* In2HgCu2S5 (space group Cm), Cu_Hg–Hg_Cu double antisite, charge: 0: DFT (r2SCAN) antisite pair formation energy (nearby sites) 0.07 eV